* ordered HfZr$_{0.75}$Ti$_{0.25}$O (space group Cm): PBEsol+DMFT largest lasting magnetic moment of any d shell in the paramagnetic regime 0.079 μB, largest instantaneous d-electron local moment 1.489 μB, mass enhancement factor 1.039
* Y$_{6}$BiAs$_{2}$S$_{3}$ (space group P$\bar{1}$), neutral Vac$_{\mathrm{S}}$ defect (site 2 of 2), supercell of 36 atoms: optB88-vdW density of states within about 0.4 eV of the Fermi energy 0.362 states/eV per atom
* V$_{2}$Ru$_{2}$Ga (space group Cmcm): hybrid DFT (HSE06) (remark: doubtful: it includes the strain energy of another functional's geometry) enthalpy of formation -0.52 eV per atom
* Cd$_{2}$GeAs$_{4}$ (space group Pnma): optB88-vdW (remark: doubtful: it includes the strain energy of another functional's geometry) enthalpy of formation -0.05 eV per atom
* Hf$_{3}$C$_{2}$Sb (space group P6$_{3}$/mmc), neutral Hf$_{\mathrm{i}}$ defect, supercell of 36 atoms: HSEsol density of states within about 0.4 eV of the Fermi energy 0.284 states/eV per atom
* Pb$_{2}$CdSTe$_{2}$ (space group P$\bar{3}$m1): PET-MAD-S 1.6 (machine-learned potential) cell volume per atom 29.9 A^3/atom
* Mg$_{4}$CuO$_{5}$(110) surface (space group I4/mmm), 6.3 Å thick: DFT (PBEsol) computed energy band gap 0.00 eV
* NiAs-type AlAs (space group P63/mmc): DFT (r2SCAN) lattice parameter a 3.751 Å, unit-cell edge length c 5.934 Å
* Ag$_{2}$PbMnCl$_{6}$ (space group R$\bar{3}$): PET-OMat-S (machine-learned potential) wavenumber of the lowest-lying optical phonon at the Brillouin zone centre (negative if imaginary) 14.52 cm^-1
* Pd$_{3}$Ni(0001) surface (space group P6$_{3}$/mmc), 4.4 Å thick: DFT (r2SCAN) E$_{vac}$ − E$_{F}$ 5.04 eV
* V$_{2}$NiSi$_{2}$ (space group C2/m), Fe$_{\mathrm{Ni}}$ defect, 1 out of 6: DFT (r2SCAN) substitutional energy 1.13 eV
* Hf3Ti2C2N3 (space group Imm2), neutral Hf vacancy (site 3 of 3), 50-atom cell, from the pure elements: SevenNet-0 (machine-learned potential) energy of formation 4.57 eV
* Co$_{2}$AgAl$_{2}$ (space group R3m), Pb$_{\mathrm{Al}}$ defect (next to 3 Ag, 6 Al and 3 Co), 1 out of 14: DFT (r2SCAN) density of states within about 0.4 eV of the Fermi energy 0.558 states/eV per atom, spin polarisation of the electronic states near the Fermi level -41.95 %, total spin moment per cell 18.21 μB, largest single-site spin moment (m$_{max}$) 2.019 μB
* Ni3AgAl4 (space group P4/mmm): DFT (r2SCAN) density of states within about 0.4 eV of the Fermi energy 0.346 states/eV per atom
* YScSe$_{2}$(11$\bar{2}$0) surface (space group R3m), 3.8 Å thick: hybrid DFT (HSE06) density of states within about 0.2 eV of the Fermi energy 0.518 states/eV per atom
* Mo3WOs2Te8 (space group P1): hybrid DFT (HSE06) cell volume per atom 25.6 A^3/atom
* Sc$_{4}$Os$_{7}$Ge$_{6}$ (space group Im$\bar{3}$m), neutral Vac$_{\mathrm{Os}}$ defect (6-fold site), supercell of 34 atoms: DFT (r2SCAN) density of states within about 0.4 eV of the Fermi energy 0.644 states/eV per atom
* Ni2SeS3, P substituting for Se in a sheet, 1 in 6: hybrid DFT (HSE06) E$_{vac}$ − E$_{F}$ 5.66 eV
* Zr4PdAg (space group P4/mmm), neutral Pd-on-Zr antisite (13-fold site), 24-atom cell, from the pure elements: DFT (r2SCAN) energy of formation 0.61 eV
* Cu$_{2}$HgSiTe$_{3}$S (space group Cm): PET-OMAD-S (machine-learned potential) speed of sound (shear waves, polycrystal) 1.863 km/s, θ$_{D}$ from the mean sound velocity 212.5 K
* V$_{7}$W$_{2}$Mo$_{2}$(001) surface (space group C2/m), 5.7 Å thick: optPBE-vdW density of states within about 0.2 eV of the Fermi energy 1.106 states/eV per atom
* AgNiO$_{2}$(001) surface (space group C2/c), 5.0 Å thick: DFT (r2SCAN) surface energy γ 0.63 J m⁻²
* Sc$_{2}$Pt$_{2}$Ga, film with its surfaces parallel to the (100) planes, thickness ≈ 8 Å, indices referred to the ordered cell, Al substituted for the outermost Ga: DFT (PBEsol) E$_{vac}$ − E$_{F}$ 4.27 eV
* CsRbK$_{2}$PdPtTe$_{4}$ (space group P1): MACE-MPA-0 (machine-learned potential) cell volume per atom 36.3 A^3/atom